ordered PbSe₀.₇₅Te₀.₂₅ (100) (Imm2), 9.3-Å-thick slab
functional: DFT-LDA
remark: doubtful: it includes the strain energy of another functional's geometry
surface energy: 0.30 J/m2

WMo4N5 (P-6m2), neutral N vacancy (site 2 of 3), 40-atom cell, from the pure elements
functional: r²SCAN+SOC
remark: doubtful: the cell isn't fully relaxed
defect formation energy: 0.20 eV